near-interface Si dangling bond with three O back-bonds at SiO<sub>2</sub>/Si-strained Si<sub>0.75</sub>Ge<sub>0.25</sub>(001), 3.6 Å into the amorphous SiO2 from interface 2, total charge 0, reaction: Si-H + HF → Si-F + H2 / r²SCAN+rVV10 (remark: one path at one site in one model; not checked against measurements) / forward barrier 1.61 eV
O vacancy near the interface of SiO<sub>2</sub> on 4H-SiC, polar (0001)/(000-1) faces, 5.2 Å into the amorphous SiO2 from interface 1, the Si face, (0001), of 4H-SiC against SiO2, total charge 0, reaction: Si-Si + H2 → Si-H + H-Si / RPBE (remark: one path at one site in one model; not checked against measurements) / forward barrier 2.23 eV / reverse barrier 2.91 eV / reaction energy (final less initial state) -0.68 eV
O dangling bond on a single Si near the SiO<sub>2</sub>/Si(001) interface (model 2), 3.4 Å into the amorphous SiO2 from interface 2, total charge 0, reaction: O-H → bare O + H in a nearby bond / RPBE (remark: one path at one site in one model; an end point may not be fully relaxed; not checked against measurements) / forward barrier 3.57 eV / reverse barrier 0.54 eV / reaction energy (final less initial state) 3.03 eV